Simulation summary

Pt2Au in I4/mmm | HISS | electronic density of states near the Fermi level (within about 0.2 eV): 0.740 states/eV per atom | ⟨vF⟩: 5.666 10⁵ m/s
RbAgSb2S4 in C2 | SG4 | directionally averaged hole effective mass (harmonic mean): 0.571 m_0
ordered Mg0.5Cd0.5PtIn in P-4m2, no. 115, biaxially strained by -1% in the (001) plane | r2SCAN | softest optical mode frequency at q = 0 (negative if unstable): 76.08 1/cm
layered lithium niobite, biaxially strained by +2.4% in the (11-20) plane | PBEsol | calculated energy gap: 1.4 eV
YGaCO in R-3m, no. 166, [1-100] axis strained uniaxially by -1.5% | r2SCAN | total (electronic + ionic) dielectric constant: 19
Ga2S3 in Cmc21 | vdW-DF3-opt1 | calculated energy gap: 1.4 eV; vs experiment: Ga2S3 (α): optical gap 3.42 eV (77 K)
ordered Sn0.25Si0.75 in Pmmn, no. 59, (010) biaxial strain, ε∥ = -2.25%, ε⊥ = 0 | r2SCAN | calculated min. direct gap: 0.416 eV
HgZnTe2 in P3m1 | LC-ωPBE | calculated energy gap: 5.1 eV
SnSb (tin antimonide) in R3m, no. 160, same cell size and shape as BiSb | SevenNet-0 (machine-learned potential) (remark: without LO-TO splitting) | highest-frequency Γ mode without LO–TO splitting: 106 1/cm
ZrOTe in P4/nmm, no. 129 | r2SCAN | Voigt–Reuss–Hill shear modulus: 29.97 GPa | Young's modulus (Voigt–Reuss–Hill average): 73.47 GPa | single-crystal elastic constant C11: 207.8 GPa | single-crystal elastic constant C12: 58.72 GPa | single-crystal elastic constant C13: 7.27 GPa
Ba2CaTaO6 in C2/m, no. 12 | PBEsol | heat of formation: -2.9 eV per atom
Al2TaC3 in P-3m1, no. 164, biaxially strained by +1% in the (10-10) plane | HSE06 | electronic density of states near the Fermi level (within about 0.2 eV): 0.209 states/eV per atom | strain energy Es: 2.783 meV/atom | mean biaxial stress (tension positive): 4.377 GPa